Calculated properties

Within HSE06 on r2SCAN geometries, an H atom (of a hydroxyl; nearest O at 1.000 and 1.70 Å; its O has Ga at 1.87 Å (which has 4 O), Ga at 1.90 Å (4 O)) at interstitial H (charge +1; as a hydroxyl; nearest metals Ga at 2.5 Å, Ga at 2.5 Å, Zn at 2.6 Å, In at 2.9 Å and In at 3.2 Å) in low-density amorphous InGaZnO4 (4.75 g/cm³) (remark: such values missed their lab check, which had only other elements; a learned potential made the glass; the structure isn't a minimum in HSE06) is found to have a nuclear quadrupole coupling constant C_Q of ²H of 0.192 MHz and a ηQ of 0.12.